Formula; Space group; Case; Method; Remark; E_vac − E_VBM [eV]
monoclinic Pb3SSeTe(010) surface; P2_1/m, no. 11; 8.7 Å thin film; DFT (PBEsol); -; 4.83
orthorhombic KAuO2(100) surface; Cmcm, no. 63; 4.3 Å thin film; r²SCAN+D4; -; 3.66
cubic FeSeS(001) surface; P2_13, no. 198; 8.3 Å thin film; DFT (PBEsol); -; 4.88
orthorhombic Rb2PdCl3I(110) surface; Amm2, no. 38; 10.3 Å thin film; DFT (PBEsol); -; 5.07
Mo3S2Se4; -; atomically thin sheet; DFT-LDA; doubtful; 5.41
monoclinic W2Mo3S5Se5; Cm, no. 8; atomically thin sheet, 2 layers thick; HSE06+D3(BJ); doubtful; 5.75
monoclinic CsAlSe2(001) surface; C2/c, no. 15; 11.1 Å thin film; hybrid DFT (HSE06); -; 5.74
tetragonal Li2SrGeS4(100) surface; I-42m, no. 121; 9.8 Å thin film; DFT (r2SCAN); -; 6.75
tetragonal zircon BiVO4(100) surface; I4_1/amd, no. 141; 11.0 Å thin film; DFT-LDA; -; 7.72
SrHOI; Pnma; (010) surface, 8.4 Å film; HSE12+SOC; -; 5.94
InGaTe2; -; atomically thin sheet; DFT (r2SCAN); doubtful; 5.64
trigonal GaAl2P3(10-10) surface; P31m, no. 157; 11.6 Å thin film; r²SCAN+D3(BJ)-ATM; -; 5.89